Simulation summary

At the LAK on r2SCAN geometries level, an O atom (bonded to 1 In, 1 Ga and 1 Zn at 1.82 to 2.10 Å) in InGaZnO4 in the amorphous state (defect-free, quenched sample 6) (remark: such values missed their lab check; a learned potential made the glass) shows a ¹⁷O quadrupole coupling C_Q (eQV_zz/h) of -2.95 MHz.